First-principles data

Q: What does DFT-HSE06 give for Hg2Zn4S3Se3 in P3m1?
A: The a-axis length is 4.047 Å, the lattice parameter c is 19.89 Å, the mass per unit volume is 5.862 g/cm³ and the average nearest-neighbor distance ⟨d_NN⟩ is 2.415 Å.